Calculated properties

| compound | space group | system | method | remark | energy of formation [eV] |
|---|---|---|---|---|---|
| YCa₂SrSe₄ | P2/m | neutral antisite Ca on the Y sublattice, 32-atom supercell, elemental reference states | AM05 | doubtful: it includes the strain energy of another functional's geometry | -0.60 |